With r²SCAN, we obtain for the neutral point defect Si<sub>Ge</sub> (site 3 of 3) in ordered Ge<sub>0.75</sub>Si<sub>0.25</sub> (space group Pmc2<sub>1</sub>) (32-atom supercell) an average outward breathing displacement of the defect's nearest neighbours of -0.039 angstrom and a displacement d<sub>max</sub> of the most displaced host atom of 0.039 angstrom. With r²SCAN, we obtain for the neutral point defect Pt<sub>Ge</sub> in PtCuCaGe<sub>2</sub> (space group I-4m2) (25-atom supercell) an average outward breathing displacement of the defect's nearest neighbours of 0.176 angstrom and a displacement d<sub>max</sub> of the most displaced host atom of 0.325 angstrom. With r²SCAN, we obtain for the neutral point defect V<sub>Pb</sub> in lead selenide (space group P-3m1) (36-atom supercell) an average outward breathing displacement of the defect's nearest neighbours of 0.122 angstrom and a displacement d<sub>max</sub> of the most displaced host atom of 0.360 angstrom. Calculations on the neutral point defect Au<sub>Bi</sub> in BiAu<sub>2</sub>In (space group Pmmn) (32-atom supercell) with r²SCAN yield an average outward breathing displacement of the defect's nearest neighbours of -0.121 angstrom and a displacement d<sub>max</sub> of the most displaced host atom of 0.130 angstrom. Calculations on a neutral H vacancy in Fr2PtH4 (space group I4/mmm) (28-atom cell) with r²SCAN yield an average outward breathing displacement of the defect's nearest neighbours of 0.039 angstrom and a displacement d<sub>max</sub> of the most displaced host atom of 0.039 angstrom. With r²SCAN, we obtain for a neutral Sb vacancy (site 7 of 7) in InGa6Sb7 (space group Cm) (42-atom cell) an average outward breathing displacement of the defect's nearest neighbours of -0.421 angstrom and a displacement d<sub>max</sub> of the most displaced host atom of 0.798 angstrom. With r²SCAN, we obtain for the neutral point defect Y<sub>Sc</sub> in In<sub>2</sub>ScYN<sub>4</sub> (space group P2/m) (32-atom supercell) an average outward breathing displacement of the defect's nearest neighbours of 0.071 angstrom and a displacement d<sub>max</sub> of the most displaced host atom of 0.086 angstrom. Calculations on the neutral point defect V<sub>Pt</sub> in PtHfSi<sub>2</sub> (space group Pmn2<sub>1</sub>) (32-atom supercell) with r²SCAN yield an average outward breathing displacement of the defect's nearest neighbours of -0.042 angstrom and a displacement d<sub>max</sub> of the most displaced host atom of 0.151 angstrom. Calculations on the neutral point defect V<sub>Sb</sub> (site 1 of 2) in Al<sub>6</sub>PAs<sub>3</sub>Sb<sub>2</sub> (space group P3m1) (48-atom supercell) with r²SCAN yield an average outward breathing displacement of the defect's nearest neighbours of -0.144 angstrom and a displacement d<sub>max</sub> of the most displaced host atom of 0.609 angstrom. With HSE06, we obtain for the neutral point defect V<sub>Se</sub> (site 6 of 6) in beta-KP<sub>2</sub>BiSe<sub>6</sub> (40-atom supercell) an average outward breathing displacement of the defect's nearest neighbours of -0.423 angstrom and a displacement d<sub>max</sub> of the most displaced host atom of 0.549 angstrom. With HSE06, we obtain for the neutral point defect V<sub>W</sub> in WInO<sub>4</sub>F (space group C2/m) (42-atom supercell) an average outward breathing displacement of the defect's nearest neighbours of -0.324 angstrom and a displacement d<sub>max</sub> of the most displaced host atom of 0.838 angstrom. Calculations on the neutral point defect V<sub>Pd</sub> (site 2 of 3) in Sn<sub>3</sub>InPd<sub>4</sub>Ba<sub>2</sub> (space group P-4m2) (30-atom supercell) with r²SCAN yield an average outward breathing displacement of the defect's nearest neighbours of -0.058 angstrom and a displacement d<sub>max</sub> of the most displaced host atom of 0.113 angstrom. With r2SCAN+rVV10, we obtain for neutral antisite rhenium on the selenium sublattice (next to 3 Mo) in orthorhombic Mo3ReS4Se4 (space group Imm2, No. 44) (24-atom supercell) an average outward breathing displacement of the defect's nearest neighbours of -0.140 angstrom and a displacement d<sub>max</sub> of the most displaced host atom of 0.322 angstrom. Calculations on the neutral point defect V<sub>Mn</sub> (next to 1 Cr and 6 Te) in CrTiMn<sub>2</sub>Te<sub>6</sub> (space group R3) (30-atom supercell) with r²SCAN yield an average outward breathing displacement of the defect's nearest neighbours of -0.096 angstrom and a displacement d<sub>max</sub> of the most displaced host atom of 0.149 angstrom. With r²SCAN, we obtain for the neutral point defect V<sub>Ge</sub> in Heusler Ni<sub>2</sub>LiGe (space group Fm-3m) (32-atom supercell) an average outward breathing displacement of the defect's nearest neighbours of -0.017 angstrom and a displacement d<sub>max</sub> of the most displaced host atom of 0.017 angstrom. With r²SCAN, we obtain for the neutral point defect Cd<sub>Zn</sub> (site 1 of 5) in Zn<sub>5</sub>CdMgO<sub>7</sub> (space group R3m) (42-atom supercell) an average outward breathing displacement of the defect's nearest neighbours of 0.182 angstrom and a displacement d<sub>max</sub> of the most displaced host atom of 0.183 angstrom. Calculations on a neutral N vacancy (site 2 of 4) in Ga2AlN2As (space group Pm) (24-atom cell) with r²SCAN yield an average outward breathing displacement of the defect's nearest neighbours of 0.030 angstrom and a displacement d<sub>max</sub> of the most displaced host atom of 0.541 angstrom. Calculations on the neutral point defect In<sub>Pt</sub> (next to 6 In and 2 Pt) in In<sub>4</sub>Pt<sub>3</sub> (space group R-3m) (28-atom supercell) with r²SCAN yield an average outward breathing displacement of the defect's nearest neighbours of 0.119 angstrom and a displacement d<sub>max</sub> of the most displaced host atom of 0.187 angstrom. Calculations on the neutral point defect Ga<sub>In</sub> (site 1 of 2) in GaInScN<sub>3</sub> (space group C2) (48-atom supercell) with r²SCAN yield an average outward breathing displacement of the defect's nearest neighbours of -0.079 angstrom and a displacement d<sub>max</sub> of the most displaced host atom of 0.142 angstrom. With r²SCAN, we obtain for a neutral Cd-on-Si antisite in Cd2SiO4 (space group Fddd) (28-atom cell) an average outward breathing displacement of the defect's nearest neighbours of 0.397 angstrom and a displacement d<sub>max</sub> of the most displaced host atom of 0.452 angstrom. With r²SCAN, we obtain for a neutral Rb vacancy in RbK3Au2P2 (space group Pm) (32-atom cell) an average outward breathing displacement of the defect's nearest neighbours of -0.102 angstrom and a displacement d<sub>max</sub> of the most displaced host atom of 0.631 angstrom. With r²SCAN, we obtain for the neutral point defect V<sub>Ta</sub> (site 2 of 3) in Mo<sub>4</sub>Ta<sub>3</sub>Ti (space group P4/mmm) (32-atom supercell) an average outward breathing displacement of the defect's nearest neighbours of -0.115 angstrom and a displacement d<sub>max</sub> of the most displaced host atom of 0.116 angstrom. Calculations on a neutral In vacancy in InGa2AlAs4 (space group I-4) (40-atom cell) with r²SCAN yield an average outward breathing displacement of the defect's nearest neighbours of -0.246 angstrom and a displacement d<sub>max</sub> of the most displaced host atom of 0.247 angstrom. Calculations on the neutral point defect Zn<sub>Al</sub> (site 2 of 2) in Al<sub>4</sub>ZnO<sub>7</sub> (space group C2/c) (48-atom supercell) with HSE06 yield an average outward breathing displacement of the defect's nearest neighbours of 0.164 angstrom and a displacement d<sub>max</sub> of the most displaced host atom of 0.272 angstrom.